thermal ALD of MoSi2 on Si-terminated tetragonal MoSi2(112) from Mo(N(CH3)2)4, then SiH3N(CH3)2, doses: 10 Pa for 2 s then 100 Pa for 10 s, with 5 s purges by a mean-field microkinetic model on rev-vdW-DF2 (worse than guessing on published processes) (remark: this model missed its lab check; growth from the precursor alone may be false; the model has no sink for the precursor's carbon, so any that stays limits growth; saturation is unsure, as dense layers rebuild the surface; no growth of MoSi2, with solid Si3N4 favoured; that may be false, as this functional puts deposition too far uphill) => net Mo growth per cycle (100 °C) 0.00 atoms/nm², net Si growth per cycle (100 °C) 0.00 atoms/nm²
thermal ALD of Mo on Mo(111) from Mo((CH3)3CN)2(N(CH3)2)2, then O3, then H2, doses: 10 Pa for 2 s then 100 Pa for 10 s then 100 Pa for 10 s, with 5 s purges by a mean-field microkinetic model on RPBE//rev-vdW-DF2 (worse than guessing on published processes) (remark: this model missed its lab check; the model has no sink for the precursor's carbon, so any that stays limits growth; saturation is unsure, as dense layers rebuild the surface; etching, with solid Mo4O11 favoured; that may be false, as this functional puts deposition too far uphill; etching may be this functional's error) => net Mo growth per cycle (400 °C) -4.5 atoms/nm²
thermal-mode ALD of Mo3Si, step 1 MoO2Cl2, step 2 SiH2I2, on the Si-terminated Mo3Si(110) growth surface, doses: 10 Pa for 2 s then 100 Pa for 10 s, with 5 s purges by a mean-field microkinetic model on RPBE//rev-vdW-DF2 (worse than guessing on published processes) (remark: this model missed its lab check; some by-products' volatility is assumed; saturation is unsure, as dense layers rebuild the surface; no growth of Mo3Si, with solid SiO2 favoured; that may be false, as this functional puts deposition too far uphill) => net Mo growth per cycle (200 °C) 0.00 atoms/nm², net Si growth per cycle (200 °C) 0.00 atoms/nm², net Mo growth per cycle (300 °C) 0.00 atoms/nm², net Si growth per cycle (300 °C) 0.00 atoms/nm², net Mo growth per cycle (400 °C) 0.023 atoms/nm², net Si growth per cycle (400 °C) 0.046 atoms/nm²